[HSE06] Bi3FeMo2O12 (C2/c): a = 16.948 Å, b-axis length = 11.756 Å, unit-cell parameter c = 5.284 Å, lattice angle β = 107.36 degrees